| compound | symmetry | theory | density of states within about 0.2 eV of the Fermi energy [states/eV per atom] |
|---|---|---|---|
| intermetallic TiPd₇ | P-6m2 | vdW-DF2 | 0.945 |